DFT results

Crystal  Symmetry  Functional  Result  experiment
tetragonal NiPd₁₂Bi₃  P4/mmm  r2SCAN meta-GGA  density of states at the Fermi level 0.44 per eV per atom  -
CeSi3N5  P212121  r2SCAN meta-GGA  magnetic moment 0.11 μ_B/atom  -
CsCl-type YbPd  -  r2SCAN meta-GGA  theoretical band-gap energy (incl. SOC) 0.00 eV  band gap = 0 eV (CsCl-type, a metal, no gap)
tetragonal FrCuF₃  P4/mbm  HSE06 hybrid DFT  theoretical Eg 4.94 eV  -
rhombohedral Fr₂KVF₆  R3̄m  r2SCAN+U  V–F nearest-neighbor distance 1.96 angstrom; K–F nearest-neighbor distance 2.62 angstrom; Fr–F nearest-neighbor distance 3.24 angstrom  -
V5O4(BO3)2  P21212  r2SCAN+U  electron DOS effective mass 8.0 m_e; Nc at room temperature 5.6e+20 cm^-3; energy distance to the next-lowest conduction band with the same spin orientation 0.00 eV; m*_DOS,h 19 m_e; 300 K effective density of valence-band states NV 2.2e+21 cm^-3; energy separation to the next valence band of the same spin 0.00 eV  -
tetragonal Ti₃Co₅B₂  P4/mbm  r2SCAN meta-GGA  Bader partial charge averaged over Ti sites 1.45 e; Bader partial charge averaged over Co sites -0.63 e; Bader partial charge averaged over B sites -0.60 e  -
monoclinic Mg₂InBi₂  P2₁/m  r2SCAN+rVV10  ⟨V_Bader⟩(Mg) 7.9 Å^3; ⟨V_Bader⟩(In) 28.8 Å^3; ⟨V_Bader⟩(Bi) 46.9 Å^3  -